{"formula": "SiO₂ (silicon dioxide)", "sg": "C2/m", "case": "iron substituting for silicon (Fe_Si) (site 1 of 3), 1 in 12", "xc": "BEEF-vdW", "calculated ε(lowest unoccupied) − ε(highest occupied) [eV]": 0.509}
{"formula": "MgZrTa2O8", "sg": "P2", "case": "neutral Ta vacancy (site 1 of 2), 24-atom cell", "xc": "DD-r2SCANH", "calculated ε(lowest unoccupied) − ε(highest occupied) [eV]": 1.070, "net spin magnetic moment per cell [μB]": 5, "maximum local spin moment [μB]": 1.290}
{"formula": "AlGa₃N₂P₂", "sg": "P1", "case": "neutral antisite aluminum on the phosphorus sublattice (Al_P) (site 3 of 4), 32-atom cell", "xc": "PBEsol+D3(BJ)", "calculated ε(lowest unoccupied) − ε(highest occupied) [eV]": 0.000}
{"formula": "Al₃AsBP₃", "sg": "Pmm2", "case": "tin substituting for phosphorus (Sn_P) (next to 2 Al and 2 B), 1 in 12", "xc": "BLYP", "remark": "doubtful: the moment doesn't fit the electron count, so bands are partly filled on this k-mesh", "calculated ε(lowest unoccupied) − ε(highest occupied) [eV]": 0.000}
{"formula": "double perovskite La₂LiO₆Ru", "case": "neutral antisite lanthanum on the ruthenium sublattice (La_Ru), 40-atom cell", "xc": "BLYP", "remark": "not the ground state", "calculated ε(lowest unoccupied) − ε(highest occupied) [eV]": 0.000}
{"formula": "M-yttrium tantalate", "case": "tin substituting for tantalum (Sn_Ta), 1 in 4", "xc": "DD-r2SCANH", "calculated ε(lowest unoccupied) − ε(highest occupied) [eV]": 0.000, "net spin magnetic moment per cell [μB]": 1, "maximum local spin moment [μB]": 0.330}
{"formula": "CaInVF6", "sg": "P312", "case": "neutral O interstitial, 27-atom cell", "xc": "r²SCAN", "calculated ε(lowest unoccupied) − ε(highest occupied) [eV]": 0.000}
{"formula": "NiRuSi₂Ta₂", "sg": "R3m", "case": "neutral interstitial silicon (Siᵢ), 24-atom cell", "xc": "LDA", "remark": "doubtful: a label or description may not fit the structure that was computed", "calculated ε(lowest unoccupied) − ε(highest occupied) [eV]": 0.000}